4H-SiC (P63mc), Cr on Si's site, in its lowest form at each charge by r²SCAN (remark: its two charges lie on unlike sites or axes; one charge would lose its carrier to a band; not checked against measurements) → transition level above valence band (+1/0) -0.02 eV, pressure coefficient of the transition level's height above the valence band (+1/0) 10 meV/GPa, pressure coefficient of the transition level's depth below the conduction band (+1/0) -7 meV/GPa [measured: SiC (4H, P63mc): defect level below the conduction band 0.74 eV (for Cr, donor)]
otherwise clean Si(001)-2×1, reaction Ga(C2H5)2* → GaC2H5* + H* + C2H4(g) (β-hydride elimination; the group's β H atom goes to a surface Si atom that is three or more bonds from its site) at the two atoms of one dimer (Si-Ga(C2H5)2 and Si-H), 2.36 nm² cell by r2SCAN+rVV10 (remark: not checked against measurements; the surface rearranged as it relaxed) → activation barrier (from the start of the path) 0.42 eV, reverse barrier (from the adsorbed products) 0.77 eV
Al<sub>3</sub>Zr (zirconium trialuminide) (No. 139), interstitial Al (Al<sub>i</sub>), Al-Al dumbbell on Al's site, oriented about ⟨001⟩, D023 structure by RPBE + dilute-defect thermodynamics (remark: not checked against measurements) → effective (Arrhenius) formation energy at 300 °C (stoichiometric crystal) 2.20 eV, effective (Arrhenius) formation energy at 300 °C (0.2 at.% excess Al) 1.74 eV, effective (Arrhenius) formation energy at 300 °C (0.2 at.% excess Zr) 2.56 eV
amorphous InGaZnO<sub>4</sub> with a low mass density of 5.24 g cm⁻³, Ga atom (bonded to 4 O at 1.83 to 1.85 Å), defect-free, quenched sample 3 by LAK on r2SCAN geometries (remark: such values missed their lab check; a learned potential made the glass) → quadrupole coupling C_Q of ⁷¹Ga -11.6 MHz